Simulation summary

MgSnS2 (space group P6_3mc) / r2SCAN+rVV10+SOC / ΔHf -0.99 eV per atom